First-principles data

According to r²SCAN, ordered Hf₀.₅Ti₀.₅Mn₂ in F4̄3m (remark: doubtful) has a DOS near EF (about ±0.4 eV) of 0.804 states/eV per atom, a DOS spin polarization near EF of 45.60 % and a largest on-site spin moment of 1.733 μ_B.

According to GGA-PBEsol, Ba₂LaRhO₆ in Fm3̄m has a DOS near EF (about ±0.4 eV) of 0.405 states/eV per atom, a DOS spin polarization near EF of -49.12 % and a largest on-site spin moment of 0.988 μ_B.